Simulation summary

r2SCAN+rVV10//rev-vdW-DF2 run on N2H4* → NH2NH* + H* on Ru(0001) precovered with 2.9 CH2CHCH2/nm², lateral cell area: 1.02 nm² (remark: the same calculation in rev-vdW-DF2 missed its lab check on clean surfaces' barriers) finished: activation energy from the adsorbed reactant = 0.77 eV, activation energy of the reverse reaction from the separately adsorbed products = 1.74 eV, TS energy shift, covered minus clean surface, gas-referenced = 0.46 eV
RPBE//rev-vdW-DF2 run on the reaction Ir(EtCp)(chd)* → Ir(chd)* + (EtCp)* on Ir(111) precovered with 5.0 O per nm², 1.61 nm² cell, chd: 1,3-cyclohexadiene (remark: an adsorbed state may be short-lived; DFT didn't follow the whole path; the reactant is unbound in this method, so this means little) finished: activation energy from the adsorbed reactant = 1.87 eV
optB88-vdW//rev-vdW-DF2 run on surface reaction NH3_ads → NH2_ads + H_ads on Rh(211) with 2.8 × 10¹⁴ cm⁻² of preadsorbed CH2CHCH2, 1.07 nm² surface supercell (remark: the same calculation in rev-vdW-DF2 missed its lab check on clean surfaces' barriers) finished: activation energy from the adsorbed reactant = 1.32 eV, activation energy of the reverse reaction from the separately adsorbed products = 1.34 eV, apparent activation barrier, referenced to the gas-phase reactant = 0.42 eV, TS energy shift, covered minus clean surface, gas-referenced = 0.72 eV